Calculated properties

| formula | symmetry | system | theory | remark | result |
|---|---|---|---|---|---|
| rhombohedral sodium scandium thallium chloride (Na2ScTlCl6) | R3, rhombohedral | neutral Sc-on-Tl antisite (ScTl), 40-atom host supercell, chemical potentials taken from the elemental phases | r2SCAN | - | formation energy 0.27 eV |
| Ge2BiInTe5 | P3m1 | Al substituting for In, 1 in 4 | LDA | - | density of states within about 0.4 eV of the Fermi level 0.280 states/eV per atom |
| Ca2Pd6As3 | P-62m | (10-10) surface, 6.3 Å film | rev-vdW-DF2 | doubtful: it includes the strain energy of another functional's geometry | surface energy 1.12 J/m² |
| Ge2Si | C2221 | P substituting for Ge (site 2 of 3), 1 in 32 | r2SCAN | - | calculated widest gap near the Fermi level 0.893 eV; calculated gap between filled and empty levels 0.000 eV |